First-principles data

When a sulfur–germanium defect pair (S(O)–Ge(Si)) in alpha-quartz silica (lowest-energy configuration for each charge state) is calculated with DFT (r2SCAN) (remark: the supercell may bias an open shell's anisotropy; not checked against measurements), the dE_f/dε_∥ ((001) biaxial strain, tension positive, charge state +1, E_F = E_VBM) is -59 meV/%, the dE_f/dε for uniaxial stress ∥ [100] (ε > 0 in tension, q = +1, E_F = E_VBM, min. over orientations) is -58 meV/% and the formation energy change per unit tensile strain under [100] uniaxial stress, highest value over orientations, q = +1, E_F at the valence band maximum is -8 meV/%.

We ran hybrid DFT (HSE06) on Ca on Hf's site next to Ti on Hf's site in monoclinic HfO2 [P21/c] (in its lowest form at each charge) (remark: the pair may not be bound; the supercell may bias an open shell's anisotropy; not checked against measurements) and found that its dE_f/dε_∥ ((001) biaxial strain, tension positive, charge state -3, E_F = E_VBM) is -228 meV/% and its dE^f/dε under [100] uniaxial tension, charge state -3, E_F = E_V is -160 meV/%.

We ran DD-r2SCAN on a tin–beryllium defect pair (Sn(Ga)–Be(Ga)) in beta-gallium oxide [C2/m] (lowest-energy configuration for each charge state) (remark: the supercell may bias an open shell's anisotropy; not checked against measurements) and found that its dE_f/dε_∥ ((001) biaxial strain, tension positive, charge state +1, E_F = E_VBM) is 46 meV/% and its dE^f/dε under [100] uniaxial tension, charge state +1, E_F = E_V is 17 meV/%.

When an yttrium–yttrium defect pair (Y(Al)–Y(Al)) in α-alumina [R-3c] (lowest-energy configuration for each charge state) is calculated with DD-r2SCAN (remark: the supercell may bias an open shell's anisotropy; not checked against measurements), the dE_f/dε_∥ ((001) biaxial strain, tension positive, charge state +1, E_F = E_VBM) is -839 meV/%, the dE_f/dε for uniaxial stress ∥ [100] (ε > 0 in tension, q = +1, E_F = E_VBM, min. over orientations) is -329 meV/% and the formation energy change per unit tensile strain under [100] uniaxial stress, highest value over orientations, q = +1, E_F at the valence band maximum is -275 meV/%.

We ran DD-r2SCAN on iron incorporated on the tin sublattice in rutile tin dioxide [P42/mnm] (lowest-energy configuration for each charge state) (remark: the supercell may bias an open shell's anisotropy; not checked against measurements) and found that its slope of the defect formation energy versus biaxial strain in the (001) plane (tensile positive) for charge state 0 is 13 meV/% and its ∂E_form/∂ε for [100] uniaxial loading with free lateral relaxation, tensile strain positive, charge 0 is 3 meV/%.

We ran hybrid DFT (HSE06) on an yttrium–fluorine defect pair (Y(Hf)–F(O)) in zircon-type hafnium silicate (lowest-energy configuration for each charge state) (remark: the supercell may bias an open shell's anisotropy; not checked against measurements) and found that its dE_f/dε_∥ ((001) biaxial strain, tension positive, charge state +1, E_F = E_VBM) is -198 meV/%, its dE_f/dε for uniaxial stress ∥ [100] (ε > 0 in tension, q = +1, E_F = E_VBM, min. over orientations) is -133 meV/% and its formation energy change per unit tensile strain under [100] uniaxial stress, highest value over orientations, q = +1, E_F at the valence band maximum is -55 meV/%.

We ran hybrid DFT (HSE06) on a lanthanum–lanthanum defect pair (La(Ca)–La(Ca)) in fluorite calcium fluoride (lowest-energy configuration for each charge state) (remark: the spin is unsure; the supercell may bias an open shell's anisotropy; not checked against measurements) and found that its minimum dE_f/dε over defect orientations for biaxial tensile strain in the (001) plane, charge state 0 is -220 meV/%, its upper bound over defect orientations of the formation energy change per unit tensile biaxial strain in the (001) plane, defect charge 0 is -100 meV/%, its strain derivative of the defect formation energy for uniaxial stress along [110] (tensile strain positive), charge state 0, minimum over defect orientations is -58 meV/% and its maximum ∂E_form/∂ε over orientations, uniaxial tension along [110] with lateral relaxation, charge state 0 is 7 meV/%.

When a vacancy–nitrogen defect pair (V(Sc)–N(O)) in bixbyite scandium oxide (lowest-energy configuration for each charge state) is calculated with hybrid DFT (HSE06) (remark: the supercell may bias an open shell's anisotropy; not checked against measurements), the minimum dE_f/dε over defect orientations for biaxial tensile strain in the (001) plane, q = +1, E_F at the VBM is -40 meV/%, the largest (most positive) strain derivative of the formation energy among defect orientations, (001) biaxial tension, charge state +1, Fermi level at the valence band maximum is 32 meV/%, the dE_f/dε for uniaxial stress ∥ [110] (ε > 0 in tension, q = +1, E_F = E_VBM, min. over orientations) is -24 meV/% and the formation energy change per unit tensile strain under [110] uniaxial stress, highest value over orientations, q = +1, E_F at the valence band maximum is 48 meV/%.